Computed values

C7H10F6O3 in P21 | r2SCAN+SOC | valence spin splitting: 0.00 meV | conduction spin splitting: 0.00 meV
MoSe₄Te₂W₂ in #156 | r2SCAN+SOC | valence spin splitting: 430 meV | conduction spin splitting: 19 meV
CO₃Tl in #148 | r2SCAN+SOC | valence spin splitting: 0.00 meV | valence spin splitting coefficient α: 0.00 eV Å | conduction spin splitting: 0.00 meV | conduction spin splitting coefficient α: 0.00 eV Å
InCl3 in R-3 | r2SCAN+SOC | valence spin splitting: 0.00 meV | valence spin splitting coefficient α: 0.00 eV Å | conduction spin splitting: 0.00 meV | conduction spin splitting coefficient α: 0.00 eV Å
BiC₂CsO₆ in #15 | r2SCAN+SOC | valence spin splitting: 0.00 meV | valence spin splitting coefficient α: 0.00 eV Å | conduction spin splitting: 0.00 meV | conduction spin splitting coefficient α: 0.00 eV Å
C2H5N5 in P21/c | r2SCAN+SOC | valence spin splitting: 0.00 meV | valence spin splitting coefficient α: 0.00 eV Å | conduction spin splitting: 0.00 meV | conduction spin splitting coefficient α: 0.00 eV Å
Cl₇Nb₃O₅Rb₂ in #15 | r2SCAN+SOC | valence spin splitting: 0.00 meV | valence spin splitting coefficient α: 0.00 eV Å | conduction spin splitting: 0.00 meV | conduction spin splitting coefficient α: 0.00 eV Å
AlSe₃Si in #162 | r2SCAN+SOC | valence spin splitting: 0.00 meV | valence spin splitting coefficient α: 0.00 eV Å | conduction spin splitting: 0.00 meV | conduction spin splitting coefficient α: 0.00 eV Å
AgCO₂ in #14 | r2SCAN+SOC | valence spin splitting: 0.00 meV | valence spin splitting coefficient α: 0.00 eV Å | conduction spin splitting: 0.00 meV | conduction spin splitting coefficient α: 0.00 eV Å
CaGa₃O₇Y in #35 | r2SCAN+SOC | valence spin splitting: 0.00 meV | conduction spin splitting: 0.00 meV
lithium niobate-type GeO₃Zn | r2SCAN+SOC | valence spin splitting: 0.00 meV | conduction spin splitting: 0.00 meV
C9H10AsNO4 in P-1 | r2SCAN+SOC | valence spin splitting: 0.00 meV | valence spin splitting coefficient α: 0.00 eV Å | conduction spin splitting: 0.00 meV | conduction spin splitting coefficient α: 0.00 eV Å
Cl₆Cs₂InRb₃ in #12 | r2SCAN+SOC | valence spin splitting: 0.00 meV | valence spin splitting coefficient α: 0.00 eV Å | conduction spin splitting: 0.00 meV | conduction spin splitting coefficient α: 0.00 eV Å
AuKRbSb in #40 | r2SCAN+SOC | valence spin splitting: 0.00 meV | valence spin splitting coefficient α: 0.06 eV Å | conduction spin splitting: 17 meV | conduction spin splitting coefficient α: 0.25 eV Å
C₁₂H₁₂BiBr₃N₂ in #2 | r2SCAN+SOC | valence spin splitting: 0.00 meV | valence spin splitting coefficient α: 0.00 eV Å | conduction spin splitting: 0.00 meV | conduction spin splitting coefficient α: 0.00 eV Å
C₄H₉NO in #14 | r2SCAN+SOC | valence spin splitting: 0.00 meV | valence spin splitting coefficient α: 0.00 eV Å | conduction spin splitting: 0.00 meV | conduction spin splitting coefficient α: 0.00 eV Å